W-doped rutile GeO2 (P42/mnm) with 4.17% of the Ge sites substituted (1.5×10²¹ cm⁻³), periodic array of neutral dopants, at the undoped r2SCAN lattice, site symmetry mmm, no spin-orbit coupling
functional: DFT (r2SCAN)
remark: not checked against measurements; another form is close in energy, and other methods may prefer it; dopant states pin the Fermi level, so the carrier count is an estimate
ΔEV on doping (host-core aligned): -0.029 eV
fraction of spectral weight preserved at the valence band edge: 99 %
percentage contribution of tungsten to the valence band maximum (VBM): 0.1 %
exchange splitting of the valence band maximum (minority minus majority spin): 0.010 eV
dopant-induced CB edge shift (host-core reference): 0.174 eV
unfolded weight at the conduction band edge Ec: 94 %

ZnSe (space group F-43m) doped with 6.9×10²⁰ cm⁻³ I occupying 3.12% of the Se sublattice, periodic array of neutral dopants, at the undoped r2SCAN lattice, no spin-orbit coupling
functional: TASK on r2SCAN geometries
remark: not checked against measurements
ΔEV on doping (host-core aligned): -0.053 eV
fraction of spectral weight preserved at the valence band edge: 98 %
percentage contribution of iodine to the valence band maximum (VBM): 1.4 %
dopant-induced CB edge shift (host-core reference): -0.065 eV
unfolded weight at the conduction band edge Ec: 98 %
proportion of the CBM wavefunction residing on I: 0.8 %

Zn2SnO4 (P4122) with F on 3.12% of the O sites (1.5×10²¹ cm⁻³), periodic array of neutral dopants, site beside 3 Zn and 1 Sn, at the undoped r2SCAN lattice, site symmetry 1, no spin-orbit coupling
functional: LAK on r2SCAN geometries
remark: not checked against measurements; another form is close in energy, and other methods may prefer it
ΔEV on doping (host-core aligned): -0.045 eV
fraction of spectral weight preserved at the valence band edge: 93 %
percentage contribution of fluorine to the valence band maximum (VBM): 0.1 %
dopant-induced CB edge shift (host-core reference): -0.120 eV
unfolded weight at the conduction band edge Ec: 99 %
proportion of the CBM wavefunction residing on F: 0.8 %

InGaZnO4 (R3m) with La on 11.1% of the In sites (1.4×10²¹ cm⁻³), crystal with Ga and Zn in separate layers, periodic array of neutral dopants, at the undoped r2SCAN lattice, no spin-orbit coupling
functional: TASK on r2SCAN geometries
remark: not checked against measurements
ΔEV on doping (host-core aligned): 0.010 eV
fraction of spectral weight preserved at the valence band edge: 98 %
percentage contribution of lanthanum to the valence band maximum (VBM): 0.1 %
dopant-induced CB edge shift (host-core reference): 0.164 eV
unfolded weight at the conduction band edge Ec: 93 %
proportion of the CBM wavefunction residing on La: 0.4 %

Mn-doped 4H-SiC (P6₃mc, 3.0×10²¹ cm⁻³, 6.25% of Si sites substituted), periodic array of neutral dopants, site beside 4 C (quasi-cubic), at the undoped r2SCAN lattice, site symmetry 3m, no spin-orbit coupling
functional: LAK on r2SCAN geometries
remark: not checked against measurements; another form is close in energy, and other methods may prefer it
ΔEV on doping (host-core aligned): -0.172 eV
fraction of spectral weight preserved at the valence band edge: 75 %
percentage contribution of manganese to the valence band maximum (VBM): 1.6 %
exchange splitting of the valence band maximum (minority minus majority spin): 0.011 eV

InSb (space group F-43m) doped with 4.5×10²⁰ cm⁻³ Hg occupying 3.12% of the In sublattice, periodic array of neutral dopants, at the undoped r2SCAN+rVV10 lattice, no spin-orbit coupling
functional: LAK on r2SCAN geometries
remark: not checked against measurements
ΔEV on doping (host-core aligned): 0.090 eV
fraction of spectral weight preserved at the valence band edge: 96 %
percentage contribution of mercury to the valence band maximum (VBM): 2.0 %
dopant-induced CB edge shift (host-core reference): 0.025 eV
unfolded weight at the conduction band edge Ec: 100 %
proportion of the CBM wavefunction residing on Hg: 1.3 %

β-Ga2O3:Bi (C2/m) with [Bi] = 1.6×10²¹ cm⁻³ (4.17% of the Ga sites), periodic array of neutral dopants, site beside 6 O, at the undoped r2SCAN lattice, site symmetry m, no spin-orbit coupling
functional: HSE06 on r2SCAN geometries
remark: not checked against measurements
ΔEV on doping (host-core aligned): -0.011 eV
fraction of spectral weight preserved at the valence band edge: 90 %
percentage contribution of bismuth to the valence band maximum (VBM): 0.3 %

anatase TiO2 (I41/amd) with H on 0.781% of the O sites (4.6×10²⁰ cm⁻³), periodic array of neutral dopants, at the undoped r2SCAN lattice, no spin-orbit coupling
functional: LAK on r2SCAN geometries
remark: not checked against measurements
ΔEV on doping (host-core aligned): -0.025 eV
fraction of spectral weight preserved at the valence band edge: 97 %
percentage contribution of hydrogen to the valence band maximum (VBM): 0.0 %
dopant-induced CB edge shift (host-core reference): 0.019 eV
unfolded weight at the conduction band edge Ec: 99 %
proportion of the CBM wavefunction residing on H: 0.0 %

P6_3mc GaN with a substitutional F_N concentration of 6.1×10²⁰ cm⁻³ (1.39% of N sites), periodic array of neutral dopants, at the undoped r2SCAN lattice, site symmetry m, no spin-orbit coupling
functional: DFT (r2SCAN)
remark: not checked against measurements; another form is close in energy, and other methods may prefer it
ΔEV on doping (host-core aligned): -0.041 eV
fraction of spectral weight preserved at the valence band edge: 95 %
percentage contribution of fluorine to the valence band maximum (VBM): 0.1 %

InAs (F-43m) with Cl on 3.12% of the As sites (5.6×10²⁰ cm⁻³), periodic array of neutral dopants, at the undoped r2SCAN+rVV10 lattice, site symmetry mm2, no spin-orbit coupling
functional: HSE06 on r2SCAN geometries
remark: not checked against measurements; the host is distorted throughout the cell
ΔEV on doping (host-core aligned): -0.058 eV
fraction of spectral weight preserved at the valence band edge: 88 %
percentage contribution of chlorine to the valence band maximum (VBM): 0.6 %

AlAs (space group F-43m) doped with 6.8×10²⁰ cm⁻³ Si occupying 3.12% of the As sublattice, periodic array of neutral dopants, at the undoped r2SCAN lattice, no spin-orbit coupling
functional: TASK on r2SCAN geometries
remark: not checked against measurements
ΔEV on doping (host-core aligned): 0.184 eV
fraction of spectral weight preserved at the valence band edge: 83 %
percentage contribution of silicon to the valence band maximum (VBM): 11 %
dopant-induced CB edge shift (host-core reference): 0.033 eV
unfolded weight at the conduction band edge Ec: 100 %
proportion of the CBM wavefunction residing on Si: 1.1 %

Cd-doped AlAs (F-43m, 6.25% of Al sites substituted, 1.4×10²¹ cm⁻³), periodic array of neutral dopants, at the undoped r2SCAN lattice, no spin-orbit coupling
functional: DFT (r2SCAN)
remark: not checked against measurements
ΔEV on doping (host-core aligned): 0.201 eV
fraction of spectral weight preserved at the valence band edge: 82 %
percentage contribution of cadmium to the valence band maximum (VBM): 6.4 %
dopant-induced CB edge shift (host-core reference): 0.108 eV
unfolded weight at the conduction band edge Ec: 97 %
proportion of the CBM wavefunction residing on Cd: 3.1 %

InAlP2 (P-4m2) with 3.12% of the P sites occupied by C (6.8×10²⁰ cm⁻³), ordered alloy, periodic array of neutral dopants, at the undoped r2SCAN lattice, no spin-orbit coupling
functional: DFT (r2SCAN)
remark: not checked against measurements
ΔEV on doping (host-core aligned): 0.056 eV
fraction of spectral weight preserved at the valence band edge: 99 %
percentage contribution of carbon to the valence band maximum (VBM): 2.7 %
dopant-induced CB edge shift (host-core reference): 0.051 eV
unfolded weight at the conduction band edge Ec: 99 %
proportion of the CBM wavefunction residing on C: 1.2 %

Ti-substituted GaN (P63mc, Ga-site dopant fraction 2.78%, dopant concentration 1.2×10²¹ cm⁻³), periodic array of neutral dopants, at the undoped r2SCAN lattice, site symmetry m, no spin-orbit coupling
functional: DFT (r2SCAN)
remark: not checked against measurements; another form is close in energy, and other methods may prefer it; dopant states pin the Fermi level, so the carrier count is an estimate
ΔEV on doping (host-core aligned): -0.061 eV
fraction of spectral weight preserved at the valence band edge: 94 %
percentage contribution of titanium to the valence band maximum (VBM): 0.6 %
exchange splitting of the valence band maximum (minority minus majority spin): 0.003 eV
dopant-induced CB edge shift (host-core reference): 0.050 eV
unfolded weight at the conduction band edge Ec: 98 %

In2O3:Pb (Ia-3, [Pb] = 9.5×10²⁰ cm⁻³, 3.12% of In sites), periodic array of neutral dopants, site beside 6 O, at the undoped r2SCAN lattice, site symmetry 2, no spin-orbit coupling
functional: HSE06 on r2SCAN geometries
remark: not checked against measurements; another form is close in energy, and other methods may prefer it; its carriers are neither clearly free nor bound
ΔEV on doping (host-core aligned): -0.016 eV
fraction of spectral weight preserved at the valence band edge: 99 %
percentage contribution of lead to the valence band maximum (VBM): 0.4 %

ZnO (P63mc) with Bi on 1.39% of the Zn sites (5.9×10²⁰ cm⁻³), periodic array of neutral dopants, at the undoped r2SCAN lattice, no spin-orbit coupling
functional: TASK on r2SCAN geometries
remark: not checked against measurements
ΔEV on doping (host-core aligned): -0.005 eV
fraction of spectral weight preserved at the valence band edge: 96 %
percentage contribution of bismuth to the valence band maximum (VBM): 0.0 %
dopant-induced CB edge shift (host-core reference): 0.120 eV
unfolded weight at the conduction band edge Ec: 90 %
proportion of the CBM wavefunction residing on Bi: 2.2 %

InP (space group F-43m) doped with 3.1×10²⁰ cm⁻³ As occupying 1.56% of the P sublattice, periodic array of neutral dopants, at the undoped r2SCAN+rVV10 lattice, no spin-orbit coupling
functional: TASK on r2SCAN geometries
remark: not checked against measurements
ΔEV on doping (host-core aligned): 0.010 eV
fraction of spectral weight preserved at the valence band edge: 100 %
percentage contribution of arsenic to the valence band maximum (VBM): 1.7 %
dopant-induced CB edge shift (host-core reference): -0.001 eV
unfolded weight at the conduction band edge Ec: 100 %
proportion of the CBM wavefunction residing on As: 0.7 %